* silanol-terminated α-quartz SiO2(0001) slab (geminal SiOH: 9.7 nm⁻²), O atom (in CH2O; bonded to C, and to Si of the surface; accepting an H bond from O) of reacted HCHO (turned into CH3O2 (with OH from the slab, on Si)), coverage 0.70 per nm²: HSE06 ΔSCF on r2SCAN+rVV10 geometries (remark: its lab check passed, but had no case like this; other products may be lower) core-level O 1s binding energy (from the vacuum level of the adsorbate-free surface, calibrated to one measured line) 538.26 eV, core-level O 1s binding-energy shift (relative to the substrate's own line) 0.28 eV